Calculated properties

Q: What does ωB97M-V//ωB97X-D3(BJ) give for the gas-phase dissociative ionization e⁻ + NbCl5(OMe2) → NbCl4(OMe2) + Cl⁺ + 2 e⁻ (remark: not checked against measurements)?
A: The thermochemical reaction threshold ΔE(0 K) is 15.68 eV.

Task: estimate the r2SCAN+rVV10 result for a gain peak (mostly the O-H stretch of weakly hydrogen-bonded OH bonded to Si) in the infrared difference spectrum (after less before, reacting groups only, field normal to the surface, 20 cm-1 line width) of the step O-SiMe3* + SiCl4 → O-SiCl3* + SiMe3Cl (earlier: SiMe3(NMe2) binds at O-H and loses NMe2 as HNMe2) on α-cristobalite SiO2(101) surface with 4.9 single silanol groups per nm² (cell covering 1.6 square nanometres) (remark: not checked against measurements; the product may have lower forms).
Answer: IR intensity gained per cell (single-line equivalent at equal height) 80 km/mol

Q: What does a mean-field microkinetic model on r2SCAN+rVV10//rev-vdW-DF2 (worse than guessing on published processes) give for thermal ALD of ScSi on Sc/Si-terminated ScSi(010) (axes c < a < b) from Sc(MeCp)3, then Si2Cl6, then H2 (doses: 10 Pa for 2 s then 100 Pa for 10 s then 100 Pa for 10 s, with 5 s purges) (remark: this model missed its lab check; the model has no silicide that is richer in Si; growth from the precursor alone may be false; the precursor already loosens a ligand as it lands; the model has no sink for the precursor's carbon, so any that stays limits growth; some by-products' volatility is assumed; no growth of ScSi, with solid SiC favoured; that may be false, as this functional puts deposition too far uphill)?
A: The net Sc deposition per ALD cycle at 200 °C is 0.00 atoms/nm², the net Sc deposition per ALD cycle at 300 °C is 0.013 atoms/nm² and the net Sc deposition per ALD cycle at 400 °C is 0.10 atoms/nm².

Q: What does DFT (r2SCAN) give for In impurity in the Σ5 (001) twist GB of bcc Mo (most stable site, solute coverage of 1 atom per 0.99 nm²)?
A: The solute-to-nearest-Mo distance for the In solute is 2.76 Å, the In solute charge from Bader analysis is -0.03 e and the atomic volume of the In solute (Voronoi) is 18.3 Å3.

Q: What does transition-state theory with Eckart tunneling on CCSD(T)//ωB97X-D3(BJ) give for the gas-phase proton-transfer reaction RuOF4 + H2O2 → RuO(OOH)F3 + HF (remark: the same calculation in ωB97M-V missed its lab check on rates; its basis overbinds saddles with such heavy atoms, so the barrier is probably too low)?
A: The log10(k∞/cm³ molecule⁻¹ s⁻¹) at 100 °C is -14.0, the log10(k∞/cm³ molecule⁻¹ s⁻¹) at 200 °C is -14.0, the log10(k∞/cm³ molecule⁻¹ s⁻¹) at 300 °C is -14.0 and the log10(k∞/cm³ molecule⁻¹ s⁻¹) at 400 °C is -14.0.

Task: estimate the ωB97M-V/SMD//B3LYP-D4 with no outer waters result for the aqueous conversion of [In(CN)(H2O)5]²⁺ (octahedral, singlet, ligand bound by 1 C) to [In(CN)(H2O)6]²⁺ (pentagonal bipyramidal, singlet, ligand bound by 1 C) (balanced by liquid water; ligand, in any protonation state: cyanide) (remark: not checked against measurements).
Answer: standard Gibbs free energy change at 25 °C 16.9 kJ/mol

Q: What does RPBE give for a single Ir atom adsorbed on the Pt(111) surface at a biaxial tensile strain of 3% (remark: not checked against measurements; functionals disagree on its spin)?
A: The hopping barrier along the easiest diffusion direction is 0.607 eV.

Q: What does DFT (r2SCAN) give for cation-deficient wurtzite AlN with 2.08% of cation sites vacant to compensate Zr on 6.25% of cation sites ((0001) film, equibiaxial strain +1%, one SQS realization, cell contents Al44Zr3N48) (remark: the same calculation in HSE06 missed its lab check)?
A: The computed band-gap energy (counting any defect levels) is 2.9 eV.